{"formula": "InGaZnO4 with an amorphous structure", "case": "O atom (bonded to 4 Zn; 2.83 Å from the defect) at interstitial H (charge -1; as H on metal; nearest metals Zn at 1.7 Å, Zn at 1.7 Å, Zn at 2.6 Å, Zn at 2.8 Å and Zn at 3.3 Å)", "xc": "HSE06 on r2SCAN geometries", "remark": "such values missed their lab check; a learned potential made the glass; usually not the lowest form at this charge; includes a lasting rearrangement of the glass", "¹⁷O quadrupole coupling C_Q (eQV_zz/h) [MHz]": 2.98}